First-principles data

Ti3TaNb2W3Al3 in Imm2, (001) biaxial strain, ε∥ = +2%, ε⊥ = 0 by r²SCAN → energy relative to the unstrained structure 15.33 meV per atom, direction-averaged in-plane stress σip (positive for tension) 7.202 GPa